First-principles data

fluorine atom occupying an interstitial hole at the Σ3 (111)[1-10] symmetric tilt CSL boundary in CsCl-structure RhAl, Γ = 1/0.61 atoms/nm²
functional: GGA-PBEsol
remark: not checked against measurements
minimum segregation energy over all sites, referenced to an interstitial site in bulk RhAl (negative = attractive): -2.04 eV